SrCa2MgNi (#123)
functional: r2SCAN
remark: metallic, and in good metals electrons carry most of the heat
bulk-to-shear modulus ratio: 1.64
longitudinal sound velocity vL: 4.36 km/s
shear wave velocity: 2.53 km/s
average sound velocity: 2.81 km/s
ΘD: 264 K
minimum lattice thermal conductivity: 0.52 W/mK